Compound; Symmetry; System; Functional; Remark; Result
gaseous PtI3⁻; -; singlet, anion of: platinum triiodide; ωB97X-D3(BJ); -; zero-point energy 0.049 eV
single N-for-O substitution in a low-density model of amorphous InGaZnO4 at 5.24 g/cm³; -; Fermi level at the conduction band minimum, against ½N2 and ½O2; HSE06 hybrid DFT; "a learned potential made the glass; not checked against measurements, and a related check on crystals missed; a single hole may be bound too weakly"; standard deviation over sites of the formation energy (charge 0) 0.16 eV
Ru(CO)4 adsorbed on Ru(0001) precovered with 3.9 H per nm²; -; 1.02 nm² cell; rev-vdW-DF2; "a ligand is bound by another atom than usual; an adsorbed state may be short-lived; the search may have missed a lower arrangement of the layer"; "net Bader charge on the adsorbate -1.27 e; work function change on adsorption 0.56 eV; highest harmonic wavenumber of the adsorbate 2009 cm-1"
a free-standing (111) film of 5 cation layers cut from polar orthorhombic (Pca21) ZrO2; -; polar axis c, with 3 H2O taken up on each face per 46 Å² cell; one-shot HSE06 on r²SCAN+rVV10 orbitals and geometries; "not checked against measurements; sensitive to the arrangement of H; the k-mesh can miss a band edge"; "ionisation energy (polarization's positive face) 6.07 eV; ionisation energy (polarization's negative face) 7.80 eV; electron affinity (polarization's positive face) 1.22 eV; electron affinity (polarization's negative face) 2.95 eV; theoretical band gap (counting any surface states) 4.85 eV"
CH3-adsorbed α-cristobalite SiO2 (101) surface, 4.9 single silanol groups/nm²; -; coverage 0.61 per nm², intact; r²SCAN+rVV10; -; "deformation energy of the surface 0.04 eV; deformation energy of the adsorbate 0.01 eV; interaction energy of the deformed adsorbate and surface -0.28 eV; nonlocal dispersion term of the adsorption energy -0.08 eV; zero-point energy change on adsorption 0.05 eV; highest harmonic wavenumber of the adsorbate 3281 cm-1"
bixbyite In2O3; -; carbon–aluminum defect pair (CO–AlIn), charge +4, C1 symmetry, local vibrational mode: the 2nd highest of 7 found about its light atoms, mainly a stretch of O-C; PBEsol at r²SCAN's lattice; "its lab check passed, but had no case like this; further local modes may be missing"; harmonic wavenumber 1397 cm-1
SiI3CH2CHCH2 adsorbate on IrSi(011) with Si termination, indexed with axes b < a < c; -; -; r²SCAN+rVV10//rev-vdW-DF2; the same calculation in rev-vdW-DF2 missed its lab check on binding energies; "harmonic free energy of adsorption at 10 Pa (200 °C) -0.35 eV; harmonic free energy of adsorption at 10 Pa (300 °C) -0.02 eV; harmonic free energy of adsorption at 10 Pa (400 °C) 0.31 eV"
C15 LaNi2; Fd-3m; r2SCAN structure; LAK + Boltzmann transport with a constant mean free path; not checked against measurements; "transverse orbital magnetoresistance Δρ/ρ (averaged over three axes, with field times mean free path at 100 T nm) 0.55 %; transverse orbital magnetoresistance Δρ/ρ (averaged over three axes, with field times mean free path at 1000 T nm) 34 %; longitudinal orbital magnetoresistance Δρ/ρ (averaged over three axes, with field times mean free path at 100 T nm) 0.11 %; longitudinal orbital magnetoresistance Δρ/ρ (averaged over three axes, with field times mean free path at 1000 T nm) 3.3 %"
elementary step SiF2CH3* + * → SiFCH3* + F* on NiSi2(111) with Si termination; -; -; harmonic transition-state theory on r²SCAN+rVV10//rev-vdW-DF2; the same calculation in rev-vdW-DF2 missed its lab check on barriers; "log10 of the forward rate constant in s⁻¹ (200 °C) 1.9; log10 of the forward rate constant in s⁻¹ (300 °C) 3.7; log10 of the forward rate constant in s⁻¹ (400 °C) 5.0; log10 of the backward rate constant in s⁻¹ (300 °C, per site at unit coverages) 6.9"
amorphous In-Ga-Zn oxide (In:Ga:Zn = 10:1:1); -; O atom (bonded to 4 In at 2.11 to 2.30 Å) (the higher in coupling of 2 such), defect-free, quenched sample 3; HSE06 on r²SCAN geometries; "such values missed their lab check; a learned potential made the glass"; quadrupole coupling C_Q of ¹⁷O 2.32 MHz
free pair of neutral molybdenum and antimony atoms; -; lowest electronic state found, relative to the separate atoms; scalar-relativistic LDA; not checked against measurements; "interaction energy (1.4 Å apart) 46.82 eV; interaction energy (1.5 Å apart) 30.50 eV; interaction energy (1.6 Å apart) 19.02 eV; interaction energy (1.8 Å apart) 5.455 eV; interaction energy (2 Å apart) -0.539 eV; interaction energy (2.2 Å apart) -2.825 eV"
Σ21 (4-21)[11-2] symmetric tilt grain boundary in CsCl-type NiAl; -; -; DFT (PBEsol); not checked against measurements; grain boundary energy 1.162 J/m²